Computed values

Cu(111) (clean surface), surface Cu atom (bonded to 9 Cu, and to Cl of the adsorbate; 0.1 Å above the adsorbate-free surface's top heavy atom; one of 3 alike) beside intact adsorbed Al2Cl6, coverage 1.14 per nm²
functional: PBEsol ΔSCF on r2SCAN+rVV10 geometries
remark: its lab check passed, but had no case like this; partly dissociated, with a bond stretched by over 18%; at best metastable, as a reacted form is lower
Cu 2p3/2 core-level binding energy (CLBE, Fermi-level reference, aligned to one measured peak): 932.58 eV
Cu 2p3/2 chemical shift referenced to the substrate's own Cu 2p3/2 line: -0.23 eV

bare Cu2O(111), surface Cu atom (bonded to 2 O, and to Cl of the adsorbate; 0.5 Å below the adsorbate-free surface's top heavy atom) beside reacted Si2Cl6 (split into Cl4Si2 (on Cu and O) and 2 × Cl (on Cu)), coverage 0.81 per nm²
functional: PBEsol ΔSCF on r2SCAN+rVV10 geometries
remark: its lab check passed, but had no case like this; another termination may be more stable; the surface is metastable, as it has a lower form; its calibration, in a metal, may not carry over; other products may be lower; less sure, as electrons probably drifted into a level that the hole pulls down; less sure for a transition metal in a compound
EB(Cu 2p3/2) (adsorbate-free surface E_vac = 0, calibrated to one experimental line): 936.97 eV

hydroxylated α-Al2O3 (0001) facet with bridge-bonded OH at a surface concentration of 15.3/nm², Cu atom (in C8H17Cu2N2; bonded to N and Cu, and to O of the surface; one of 2 alike) of the adsorbed product of the step O-H* + [Cu(iPr-amd)]2 → O-Cu2(iPr-amd)* + HiPr-amd (iPr-amd = N,N'-diisopropylacetamidinato), coverage 0.73 per nm²
functional: HSE06 ΔSCF on r2SCAN+rVV10 geometries
remark: its lab check passed, but had no case like this; its calibration, in a metal, may not carry over; the product may have lower forms; less sure for a transition metal in a compound
EB(Cu 2p3/2) (adsorbate-free surface E_vac = 0, calibrated to one experimental line): 936.73 eV